Task: estimate the DFT (r2SCAN) result for trigonal Mo1 Nb1 Si2 in P3m1.
Answer: heat of formation -0.3 eV/atom

Q: What does DFT (r2SCAN) give for tetragonal Mo2 O8 Pb1 Sr1 in I-4?
A: The heat of formation is -2.4 eV/atom.

Task: estimate the r2SCAN+SOC result for tetragonal Au1 Br2 Cl4 Fr2 Sc1 in I4/mmm.
Answer: heat of formation -1.9 eV/atom

Q: What does DFT (PBEsol) give for monoclinic Ge1 Si5 Sn6 in Cm (remark: doubtful: it relaxed to a cell whose proportions differ from the given one's by over 8%)?
A: The heat of formation is 0.1 eV/atom.